PBEsol predicts that SrHfMo$_{2}$P$_{6}$ (space group Pma2, orthorhombic) (+1% biaxial strain in the (001) plane) has a density of states within about 0.4 eV of the Fermi level of 0.424 states/eV per atom, an energy relative to the unstrained cell of 2.462 meV/atom and a mean in-plane stress, positive in tension of 2.289 GPa. PBEsol gives Mg$_{6}$ZnS$_{7}$ (space group R$\bar{3}$m, rhombohedral) a calculated smallest direct gap of 2.218 eV. optB86b-vdW predicts that rock-salt HfC (space group Fm$\bar{3}$m, cubic) has a volume of 12 Å³ per atom. rev-vdW-DF2 predicts that ZrW2HfSi4 (space group Pmm2) (at 4 GPa) has a density of states within about 0.2 eV of the Fermi level of 0.383 states/eV per atom.